DFT results

amorphous HfO2 with 6.7 OH per nm², (cyclopentadienyl)tris(dimethylamido)hafnium adsorbed on a full inhibitor layer of 1-hexyne (bound by BuCCH + OH* → C6H9* + H2O; 5.0 per nm²), 1.19 nm² cell, gas at 10 Pa / transition-state theory on ωB97M-V//r2SCAN+rVV10 (remark: not checked against measurements; one patch of a glass that a learned potential made; with estimated vibrations) / log10 of the fractional coverage of physisorbed or chemisorbed intact molecules in equilibrium with the gas at 250 °C, not counting reactions -6.9